crystal, system, theory, remark, result
an O vacancy with 2 N in place of 2 O beside it near the interface of amorphous HfO2 on amorphous In2O3, 6.5 Å into the amorphous In2O3 from interface 1, HISS, one site in one model; a lower structure may be missing; involves a charge at which two N have bonded as N2 or its anion; the defect moves or rebonds away from this site; includes a wider rearrangement of the stack; not checked against measurements, "ΔE_pass vs. gas-phase N2 and O2 molecules, negative if exothermic, E_F at the mid-gap of a-In2O3 -0.19 eV"
O vacancy with 2 N in place of 2 O beside it near the interface of orthorhombic Hf0.5Zr0.5O2(100) on amorphous SiO2, "orthorhombic Hf0.5Zr0.5O2 side, distance to interface 1 = 0.7 Å", HSE06 hybrid DFT, one site in one model; a lower state of another sort isn't counted; involves a charge at which two N have bonded as N2 or its anion; the defect moves or rebonds away from this site; includes a wider rearrangement of the stack; not checked against measurements, passivation reaction energy (negative if exothermic) exchanging atoms with N2 molecules and O2 molecules (Fermi level at mid-gap of orthorhombic Hf0.5Zr0.5O2) 6.32 eV